Computed values

a-InGaZnO₄ model prepared by cooling at 270 K/ps, O atom (bonded to 1 In and 2 Ga; 2.26 Å from the defect) at an O vacancy (charge +2; the missing O was bonded to 3 In and 1 Ga; nearest metals In at 2.2 Å, In at 2.3 Å, Ga at 2.3 Å, In at 2.7 Å and In at 3.4 Å) by HSE06 on r2SCAN geometries (remark: such values missed their lab check; a learned potential made the glass; the structure isn't a minimum in HSE06) → ¹⁷O quadrupole coupling C_Q (eQV_zz/h) 5.98 MHz